Calculated properties

TM run on CrPt3 (space group Pmmn, no. 59) (remark: not the ground state; doubtful: it includes the strain energy of another functional's geometry) finished: ΔEf = -0.1 eV per atom
MS1 run on Pt2AuAl (space group P4/mmm, no. 123) finished: ΔEf = -0.7 eV per atom
DFT (PBEsol) run on Mg3LaZr2 (space group P4/mmm) finished: ΔEf = 0.1 eV per atom
BLYP run on Sr2Ni2SiGe5 (space group Amm2, no. 38) (remark: doubtful: it includes the strain energy of another functional's geometry) finished: ΔEf = -0.3 eV per atom
r2SCAN meta-GGA run on PbAu2GeO4 (space group I222) finished: ΔEf = -0.8 eV per atom
DFT-LDA run on HfMoSeTe3 (space group P-6m2, no. 187) (remark: doubtful: it includes the strain energy of another functional's geometry) finished: ΔEf = -0.6 eV per atom
mBEEF run on Y4IrNi3 (space group I4/mmm, no. 139) (remark: doubtful: it includes the strain energy of another functional's geometry) finished: ΔEf = -0.5 eV per atom
RPA@r2SCAN run on AgZnAs (space group P63mc, no. 186) (remark: doubtful: it includes the strain energy of another functional's geometry) finished: ΔEf = 0.0 eV per atom